First-principles data

## In₃GaAlN₅ (space group No. 160), -1.5% isotropic strain within the (101̄0) plane
HSE06 results
atomic volume: 13.4 Å3/atom